First-principles data

tetragonal Mn₂Se₄Th (space group I422) | r²SCAN | density 6.47 g/cm3 | signed distance to the hull of all other phases (positive above) 143 meV/atom | E_coh per atom 4.48 eV per atom
trigonal H₆LuSrTc (space group P3m1) | r²SCAN | density 5.91 g/cm3 | signed distance to the hull of all other phases (positive above) 76 meV/atom | E_coh per atom 3.45 eV per atom
MgAu2 (space group Cmcm) | r²SCAN | density 13.31 g/cm3 | signed distance to the hull of all other phases (positive above) 4 meV/atom | E_coh per atom 3.33 eV per atom | N(E_F) 0.26 per eV per atom
trigonal CsTe₂Y₃Zn₄ (space group P-3m1) | r²SCAN | density 5.51 g/cm3 | signed distance to the hull of all other phases (positive above) 24 meV/atom | E_coh per atom 3.26 eV per atom | N(E_F) 0.26 per eV per atom
Zr7NbGa4 (space group P-3m1) | GGA-PBEsol | density 7.38 g/cm3 | N(E_F) 0.73 per eV per atom
NaLiHgS2 (space group P3m1) | r²SCAN | density 4.74 g/cm3 | signed distance to the hull of all other phases (positive above) 6 meV/atom | E_coh per atom 2.76 eV per atom
LiScRuSn (space group F-43m) | GGA-PBE | density 6.63 g/cm3 | signed distance to the hull of all other phases (positive above) 35 meV/atom | E_coh per atom 4.37 eV per atom | N(E_F) 0.83 per eV per atom
SrCu2Ge2 (space group I4/mmm) | r²SCAN | density 6.49 g/cm3 | signed distance to the hull of all other phases (positive above) -15 meV/atom | E_coh per atom 3.87 eV per atom | N(E_F) 0.31 per eV per atom
orthorhombic CdCsP (space group Cmcm) | r²SCAN+rVV10 | density 4.22 g/cm3 | E_coh per atom 2.23 eV per atom
BiSbCl2 (space group C2/m) | r²SCAN+rVV10 | density 5.47 g/cm3 | signed distance to the hull of all other phases (positive above) 34 meV/atom | E_coh per atom 2.77 eV per atom
AlB2-type Si₂Th | r²SCAN | density 7.82 g/cm3 | signed distance to the hull of all other phases (positive above) -95 meV/atom | E_coh per atom 5.71 eV per atom | N(E_F) 0.42 per eV per atom [expt.: density 7.828 g/cm³ (hexagonal, X-ray)]
rhombohedral CoMoN₂ (space group R3m) | r²SCAN | density 7.96 g/cm3 | signed distance to the hull of all other phases (positive above) 45 meV/atom | E_coh per atom 5.29 eV per atom